{"formula": "α-cristobalite SiO2(101) with 4.9 single silanols per nm²", "case": "reaction O-WCl4* + GeH4 → O-WHCl3* + GeH3Cl (ligand swap with a co-reactant; following O-H* + WCl5 → O-WCl4* + HCl; the grafted W is bonded to one O and one OH of the surface), 1.63 nm² cell", "xc": "transition-state theory on r²SCAN+rVV10", "remark": "not checked against measurements", "base-10 logarithm of the rate constant (s⁻¹) at 300 °C, with the adsorbed state as the initial state": 3.8, "base-10 logarithm of the rate constant (s⁻¹) at 400 °C, with the adsorbed state as the initial state": 5.0}
{"formula": "Si(100)-(2×1), with one H on each dimer atom", "case": "etch step (*O)2(*SiH)SiF + HF(g) + H2O(g) → (*O)2SiF2 + *SiH2 + H2O(g) (HF breaking the Si-Si dimer bond, with H2O as the proton's relay; O inserted in two of its back bonds), 1.18 nm² cell", "xc": "transition-state theory on ωB97M-V//r²SCAN+rVV10 with a CCSD(T) cluster correction", "remark": "r2SCAN+rVV10 missed its lab check on barriers", "base-10 logarithm of the forward rate constant in s⁻¹ at 25 °C, with the adsorbed state as the initial state": -13.9, "base-10 logarithm of the forward rate constant in s⁻¹ at 250 °C, with the adsorbed state as the initial state": -3.4, "base-10 logarithm of the forward rate constant in s⁻¹ at 600 °C, with the adsorbed state as the initial state": 2.0}
{"formula": "otherwise H-covered Si(001) with a (2×1) reconstruction", "case": "reaction GeCl4(g) → GeCl3* + Cl* (dissociative adsorption; GeCl3 goes to the Si atom and Cl to the Ge atom) at neighbouring atoms of two dimers in one row (bare Si and bare Ge), 2.36 nm² cell", "xc": "transition-state theory on rev-vdW-DF2//r²SCAN+rVV10", "remark": "r2SCAN+rVV10 missed its lab check on barriers; a lower path may exist", "base-10 logarithm of the rate constant (s⁻¹) at 800 °C, with the adsorbed state as the initial state": 12.0, "base-10 logarithm of the rate constant (s⁻¹) at 1000 °C, with the adsorbed state as the initial state": 12.1}